DFT results

At the PET-MAD-S 1.6+D3(BJ) (machine-learned potential) level, monoclinic ordered FrCs0.5K1.5Cl3 [C2/m, monoclinic] shows a bulk elastic modulus of 17 GPa. At the M11 level, monoclinic Cs2HfCl4Br2 [C2/m, monoclinic] (+3% biaxial strain in the (100) plane, other dimensions held) shows a calculated smallest direct gap of 10.25 eV. At the GW (G0W0@PBEsol) level, hexagonal tungsten carbide [P-6m2, hexagonal] shows a calculated electronic band gap of 0.00 eV. When WC (P-6m2) is measured, the band gap is 0 eV (a metal, no gap). At the hybrid DFT (HSE06) level, trigonal SrLaAg2Ga2 [P-3m1, trigonal] shows a formation enthalpy of -0.44 eV/atom. At the DFT (r2SCAN) level, orthorhombic ordered Mg0.25Zn0.75S0.5Se0.5 [Fmm2, orthorhombic] (on the lattice of MgCd3S2Se2) shows a calculated smallest direct gap of 1.712 eV. According to PBE0, rhombohedral Al5As3Bi2 [R3m, rhombohedral] has a volume of 26.2 A^3/atom. At the revTPSS level, cubic HfCu4Zn [F-43m, cubic] shows a volume of 13.1 A^3/atom. According to DFT (PBEsol), Na2La2SSe3 [P3m1] has a volume of 27.5 A^3/atom.